Computed values

According to HSE06 ΔSCF on r2SCAN+rVV10 geometries, an N atom (in C4H11N2Sb; bonded to 2 C and Sb; accepting an H bond from O) of the adsorbed product of the step O-Sb(NMe2)2* + H → O-Sb(NMe2)(NMeCH2)* + H2 (earlier: Sb(NMe2)3 binds at O-H and loses NMe2 as HNMe2) on (101) face of alpha-cristobalite SiO2 carrying 4.9 hydroxyls per square nanometre as single silanols (surface concentration Γ = 0.61 nm⁻²) (remark: not checked against measurements; the product may have lower forms; less sure, as electrons probably drifted into a level that the hole pulls down) has a core-level N 1s binding-energy shift (relative to N bonded to 2 C and Sb in gaseous Sb(NMe2)3) of 0.78 eV.

According to HSE06 ΔSCF on r2SCAN+rVV10 geometries, an N atom (bonded to 2 C and Si, and to Si of the surface; one of 2 alike) of intact adsorbed SiMe2(NMe2)2 on β-Si3N4 (0001) surface without adsorbates (surface concentration Γ = 0.67 nm⁻²) (remark: not checked against measurements; the surface is metastable, as it has a lower form; at best metastable, as a reacted form is lower) has a N 1s BE shift referenced to N attached to 2 C and one Si in BDMADMS vapor of 2.15 eV.